Simulation summary

rSCAN run on HgBa2CdO4 (P4/mmm) (remark: doubtful: it includes the strain energy of another functional's geometry) finished: formation enthalpy = -1.78 eV atom⁻¹
PBEsol+D3(BJ) run on GeO6Si2 (#5) (remark: doubtful: it includes the strain energy of another functional's geometry) finished: formation enthalpy = -2.32 eV atom⁻¹
revTPSS run on Al2HfO6Pb (#121) (remark: doubtful: it includes the strain energy of another functional's geometry) finished: formation enthalpy = -2.66 eV atom⁻¹
AM05 run on CuAl2-type NiTa2 (remark: doubtful: it includes the strain energy of another functional's geometry) finished: formation enthalpy = -0.25 eV atom⁻¹